Calculated properties

With DFT (PBEsol), we obtain for CaMg₂Co (Cmcm, orthorhombic) (on the lattice of CaMg2Ir) a N(E) within ~0.2 eV of E_F of 0.703 states/eV per atom.

With DFT (PBEsol), we obtain for ZrIrNiSn (R3m, rhombohedral) (+2.4% uniaxial strain along [11-20], other dimensions held) a N(E) within ~0.2 eV of E_F of 0.746 states/eV per atom, a mean carrier speed at the Fermi energy of 3.118 10⁵ m/s, a strain-induced change in total energy of 5.445 meV per atom and an axial stress under uniaxial loading (tensile positive) of 5.121 GPa.

With r2SCAN-L, we obtain for W3Co3Pt2 (Pmm2) a N(E) within ~0.2 eV of E_F of 0.762 states/eV per atom, a degree of spin polarisation around E_F of -29.07 % and a highest spin magnetic moment among all atomic sites of 1.717 Bohr magnetons.

Calculations on YbAg₂P₂ (P3̄m1, trigonal) with WC yield a N(E) within ~0.2 eV of E_F of 0.900 states/eV per atom.

With rVV10, we obtain for Sb₅Se₂ (I4/mmm, tetragonal) (remark: doubtful) a N(E) within ~0.2 eV of E_F of 0.567 states/eV per atom.

Calculations on Mg3LiCu2 (P4/mmm) (on the lattice of Mg3LiAg2) with r2SCAN+D3(BJ) yield a N(E) within ~0.2 eV of E_F of 0.338 states/eV per atom.

Calculations on MAX-phase V₂GaC (+2% biaxial strain in the (0001) plane, other dimensions held) with r2SCAN+D3(BJ)-ATM+SOC yield a N(E) within ~0.2 eV of E_F of 0.569 states/eV per atom, a strain-induced change in total energy of 12.10 meV per atom and a direction-averaged in-plane stress σ_ip (positive for tension) of 8.045 GPa.

With DFT (PBEsol), we obtain for Co₅Ni₃Pt₂ (Amm2, orthorhombic) (+2.25% shear strain between [010] and [001]) a N(E) within ~0.2 eV of E_F of 1.025 states/eV per atom, a degree of spin polarisation around E_F of -67.78 %, a highest spin magnetic moment among all atomic sites of 1.812 Bohr magnetons, a strain-induced change in total energy of 2.011 meV per atom and a σ_shear of 2.480 GPa.

With TM, we obtain for Ti₂PtAl₃ (Cmmm, orthorhombic) (+1.5% shear strain between [100] and [010]) a N(E) within ~0.2 eV of E_F of 0.672 states/eV per atom.

Calculations on MnCo₃Pt₂Ni₂ (P4̄m2, tetragonal) (at 12 GPa) with DFT (PBEsol) yield a N(E) within ~0.2 eV of E_F of 1.163 states/eV per atom, a degree of spin polarisation around E_F of -7.60 % and a highest spin magnetic moment among all atomic sites of 2.962 Bohr magnetons.

Calculations on Cr2Fe (Cmcm) with AM05 yield a N(E) within ~0.2 eV of E_F of 1.094 states/eV per atom, a degree of spin polarisation around E_F of 24.35 % and a highest spin magnetic moment among all atomic sites of 1.675 Bohr magnetons.

With MS-B86bl, we obtain for NdIrAs (I41md) (on the lattice of NdIrP) a N(E) within ~0.2 eV of E_F of 0.686 states/eV per atom, a degree of spin polarisation around E_F of 20.07 % and a highest spin magnetic moment among all atomic sites of 2.815 Bohr magnetons.